We ran r2SCAN on the 193Ir nuclear gamma resonance (NGR) spectrum of Ir2MgSi (Cmcm, No. 63) and found that its Ir isomer shift δ (vs. Ir metal) is -0.52 mm/s.

We ran r2SCAN on MnVSi (P-62m, No. 189) and found that its average spin moment per V atom including induced moments is 0.44 μ_B and its average spin moment per Mn atom including induced moments is 2.5 μ_B.

When AgSn2TeS3 (R-3m) is calculated with r²SCAN+rVV10, the shear modulus is 16.8 GPa, the elastic modulus (E) is 45.2 GPa, the Poisson's coefficient ν is 0.35, the crystal density is 5.25 g cm⁻³, the incompressibility K is 44.4 GPa and the elastic anisotropy (universal index) is 2.1.

We ran r²SCAN+rVV10 on SnNaBrCl2 (P21/m, No. 11) and found that its formation energy from the elements is -1.39 eV per atom.